Crystal & System & Theory & Remark & Lowest resonant phonon-scattering frequency, sharp or broad, from the scattering phase shifts [THz] \\
\hline
beta-silicon carbide & Cd incorporated on the Si sublattice, charge +1, 3 unpaired electrons & r2SCAN + T-matrix & not checked against measurements; the defect's scattering is probably a little low; a charged defect's resonance can depend on the cell's size; leaves out scattering by the defect's spin or reorientation & 3.8 \\